Calculated properties

| Formula | Symmetry | System | Method | Remark | Result |
|---|---|---|---|---|---|
| substitutional C on the Si site near the interface of nitrided SiO2 on 4H-SiC(11-20) | - | 3.7 Å into the 4H-SiC from interface 1, at a site bonded to 4 C | HSE06 | one site in one model; one charge is only metastable; this method missed its lab check; includes rebonding | vertical transition level for charge -1 to 0 above the VBM of 4H-SiC 2.08 eV; Franck-Condon relaxation energy in charge state 0 after the vertical transition from -1 1.10 eV; ΔQ = (Σ m_i ΔR_i²)^½ between charge states 0 and -1 4.5 amu^½ Å |
| acidic W–O hydrolysis (cluster: WO2(OH)-OWO2OH, model for: WO3, etchant: aq. H3O⁺) | - | no further explicit waters, etchant at 1 mol/L, hydrolysis | B3LYP-D4/C-PCM | this method missed its lab check; rough, as its top isn't a saddle; the metal has fewer neighbors than in many solids, so may react far more easily than its film; the metal may hold too few waters; with so few waters the barrier may be far off; ωB97M-V's barriers on metals are below measured ones; forms with a further bridge, which can be much lower, were left out | Gibbs energy change at 25 °C on going from the structure at the foot of the ωB97M-V barrier to the one at its top 36.5 kJ/mol |
| fluorinated (-111) surface of monoclinic HfO2 with 18.3 F atoms per nm² | - | reaction Hf* + THF(g) → Hf(THF)* at a top Hf atom (originally bonded to 6 F; already out on the surface, 6.3 Å from its lattice site), in a rebuilt form of the surface, 1.31 nm² cell | ωB97M-V//r2SCAN+rVV10 | not checked against measurements; a state may be metastable; the surface has many rebuilt forms, and lower ones may exist; the surface is metastable, as it has a lower form | reaction energy of the ligand uptake step -1.68 eV |
| amorphous In-Ga-Zn oxide (In:Ga:Zn = 5:1:3) | - | In atom (bonded to 6 O at 2.10 to 2.39 Å), defect-free, quenched sample 6 | LAK on r2SCAN geometries | such values missed their lab check, which had only other elements; a learned potential made the glass; the sign means little, as η is near 1 | ¹¹⁵In quadrupolar coupling constant C_Q -180 MHz |
| paired Nb_W and P_Se substitutionals at adjacent sites in free-standing monolayer 2H-WSe2 | - | - | HSE06 | depends on the cell's size; such values missed their lab check | (0/-) thermodynamic transition level above the valence band edge 0.55 eV; (0/-) thermodynamic transition level below the conduction band edge 1.53 eV; ε(0/-1) vs. vacuum -4.93 eV |
| a-InGaZnO (In:Ga:Zn = 1:4:1) | - | O atom (neighbours Ga at 1.85 Å (which has 4 O), Ga at 1.91 Å (5 O), Ga at 2.05 Å (5 O); 2.34 Å from the defect) at an O vacancy (charge +2; the missing O was bonded to 1 In and 2 Ga; nearest metals Ga at 2.1 Å, Ga at 2.3 Å, Ga at 2.5 Å, In at 2.9 Å and Ga at 2.9 Å), 1 eV broadening, energy scale calibrated to ZnO's measured peak | r2SCAN with half a core hole | such values missed their lab check; a learned potential made the glass | O K-edge XANES onset energy at σ = 0.25 Mb 532.20 eV; O K-edge XAS centroid (528–548 eV) 539.15 eV; location of the 1st of 2 maxima in the O K-edge absorption cross-section 534.4 eV; position of the 2nd of 2 oxygen K-edge absorption peaks 540.3 eV |
| the reaction Mo(CH2CHCHCH2)3* → Mo(CH2CHCHCH2)2(CH2CHCHCH)* + H* on Mo(110) precovered with 9.1 NH per nm² | - | 1.75 nm² cell | harmonic transition-state theory on RPBE//rev-vdW-DF2 | the layer has a lower arrangement that the search missed; the barrier may be too low, as DFT didn't follow the whole path; any barrier to entering the layer is left out; may be too fast, as any rise to the separated fragments isn't counted | log10(s_r) at 300 °C, with s_r the reactive sticking coefficient without blocking by the layer -19.7 |
| [Mg(C6H6O7)(H2O)3] = [Mg(C6H5O7)(H2O)3]⁻ + H⁺ in aqueous solution | - | ligand, in any protonation state: citrate | ωB97M-V/C-PCM//B3LYP-D4 with no outer waters and a literature proton hydration energy | the same calculation in ωB97M-V/SMD missed its lab check | pK_a at 25 °C 5.1 |
| silicon dangling bond with three silicon neighbors after fluorine addition, close to the interface of HfSiO4 with Si(001) | - | 0.7 Å into the Si from interface 1, the upper (001) face of Si against HfSiO4 | HISS | one site in one model; shallow levels aren't counted; a lower structure may be missing | Fermi-level-independent charge state within the band gap of Si 0.00 e |
| a-InGaZnO (In:Ga:Zn = 1:3:6) | - | Zn atom (bonded to 4 O at 1.91 to 2.10 Å), defect-free, quenched sample 7 | r2SCAN with semicore states | such values missed their lab check; a learned potential made the glass | C_Q(⁶⁷Zn) 25.6 MHz |
| monoclinic HfO2 | - | cadmium on the hafnium site (Cd_Hf), charge -1, spin 1/2, about C1 symmetry, nucleus: Hf with 7 O at 2.08 to 2.16 Å, 2.08 Å from the atom with the most spin | r2SCAN on HSE06 geometries | this charge is never the stable one | net unpaired spin inside the atomic Voronoi polyhedron -0.015 electrons |
| solid Al(C4H11N)(StBu)3 (C4H11N has SMILES CCN(C)C) | - | molecular crystal, space group Pbca, 8 formula units per primitive cell | rev-vdW-DF2 | - | mass density 1.163 g/cm3; smallest lattice constant 11.519 Å; second-shortest cell length 16.460 Å; longest unit-cell edge 22.142 Å |
| the reaction MoCl5* → MoCl4* + Cl* on Si-terminated Mo3Si(110) precovered with 14.8 H per nm² | - | 1.35 nm² cell | harmonic transition-state theory on RPBE//rev-vdW-DF2 | the layer rearranges into a higher form than its reference, and a lower one may exist; a lower path, on which other bonds change too, may exist; may be too fast, as any rise to the separated fragments isn't counted | decadic logarithm of the forward rate coefficient in s⁻¹ at 200 °C 9.7; decadic logarithm of the forward rate coefficient in s⁻¹ at 300 °C 10.2; decadic logarithm of the forward rate coefficient in s⁻¹ at 400 °C 10.6 |
| excess Bi atom in non-crystalline Ni55W45 | - | relaxed from the largest voids, mean over sites | r2SCAN | a learned potential made the glass | Bi Bader charge at the local minimum 0.00 e; V_B(Bi), relaxed site 18.6 Å^3; local moment on the Bi atom at its resting site 0 μ_B; distance from Bi to its nearest neighbor at rest 2.53 Å |
| a single F adatom on bare InAs(110) | - | - | rev-vdW-DF2 | the same calculation in r2SCAN+rVV10 missed its lab check on barriers | adatom migration barrier for hopping in the most favorable direction 0.217 eV |
| gallium phosphide GaP | - | cadmium-nitrogen pair (Cd_Ga–N_P), in its lowest form at each charge | r2SCAN | not checked against measurements | minimum principal component of the elastic dipole tensor, charge state -1, Fermi level at the valence band maximum (positive for expansion) -7.7 eV; elastic dipole tensor, middle principal component, q = -1, E_F at VBM, positive if the defect expands the lattice -7.7 eV; largest principal value of the elastic dipole tensor in charge state -1 with the Fermi level at the VBM (positive for lattice expansion) -5.0 eV |
| all-amorphous HfO2-on-In3GaZn2O8 stack | - | O atom (bonded to 1 Zn at 1.99 Å and 3 In at 2.10 to 2.27 Å; 0.2 Å from the defect's centre; 4.1 Å into the amorphous In3GaZn2O8 from the interface) at an O vacancy (charge +2; 4.0 Å into the amorphous In3GaZn2O8 from the interface) in a stack | HSE06 ΔSCF | atoms' shifts narrowly missed their lab check; one small model of the interface; atoms move off their sites; the defect has rebonded away from its first site | O 1s XPS peak shift toward higher binding energy from the average position inside the amorphous In3GaZn2O8 before the defect is introduced 0.79 eV |
| NiSi2 | Fm-3m | Li migration by the vacancy mechanism, on Si's site, paired with a vacancy of Si | PBEsol on r2SCAN geometries | the same calculation in r2SCAN missed its lab check; may not be converged with the cell's size; an upper bound | diffusion activation energy at constant vacancy concentration 1.58 eV |
| silicon in place of an nickel atom in amorphous Ni60Nb40 | - | mean over sites | RPBE on r2SCAN geometries | not checked against measurements; a learned potential made the glass; only 2 sites gave a value | substitutional energy with respect to bulk silicon and bulk nickel -0.86 eV |
| reaction HCl* → Cl* + H* on Si/Ti-terminated C54-TiSi2(131) (axes a < b < c) | - | - | harmonic transition-state theory on optB88-vdW//rev-vdW-DF2 | the same calculation in rev-vdW-DF2 missed its lab check on barriers; no saddle, as the path falls straight to the products; a reactant or product has no intact minimum | common logarithm of the rate constant of the back reaction in s⁻¹ per site, at 300 °C and unit coverages -5.0 |
| hydroxylated rutile SnO2(110) (4.7 terminal OH nm⁻², 4.7 bridging OH nm⁻²) | - | reaction O-H* + SiH3(NiPr2) → O-SiH3* + HNiPr2 (first ligand exchange), 1.29 nm² cell | HSE06-D3(BJ)//r2SCAN+rVV10 | r2SCAN+rVV10 missed its lab check on barriers; a higher saddle may lie on the way; a lower path may exist; other bonds change too; sensitive to the slab's thickness | E_a from the adsorbed state 0.22 eV; transition state energy with respect to the isolated reactants -0.45 eV; energetic span δE, max(E_j − E_i) with state j after state i, desorption included 0.22 eV |
| reactant complex of the gas-phase abstraction Ti(CH3)2Cp2 + O → Ti(CH2)(CH3)Cp2 + OH | - | triplet | r2SCAN-D4//ωB97X-D3(BJ) | not checked against measurements | enthalpy change from the free reactants at 298 K -12.1 kJ/mol |
| RhCl(PF3)2 adsorbed on Rh(111) with a precoverage of 7.6 CO nm⁻² | - | 1.57 nm² cell | RPBE//rev-vdW-DF2 | the same calculation in rev-vdW-DF2 missed its lab check on clean surfaces | chemisorption or physisorption energy (negative if bound) 0.10 eV |
| aqueous cleavage of the Si-P bond of SiH2(OH)-PH2 (a cluster model of phosphorus-doped silicon) by water (helped by H3PO4) | - | 3 further explicit waters, etchant at 1 mol/L, associative path | ωB97M-V/SMD//B3LYP-D4 | this method missed its lab check | ΔG‡(25 °C, largest rise from reactants or any earlier minimum) 79.8 kJ/mol; decadic logarithm of the Eyring–Polanyi rate per bond in s⁻¹ at 25 °C with etchant at 1 mol dm⁻³ -1.2; decimal logarithm of the second-order Eyring rate coefficient per bond in dm³ mol⁻¹ s⁻¹ at 25 °C and infinite dilution -1.2 |